{"compound": "zinc-blende SiGe", "space_group": "F-43m", "system": "Y on Si's site, an ordered alloy, net spin 0 μB at charge +1 and 1 μB at charge 0", "method": "hybrid DFT (HSE06)", "(1+/0) level relative to the valence band maximum [eV]": 0.14, "(1+/0) level's depth below the conduction band minimum [eV]": 0.96}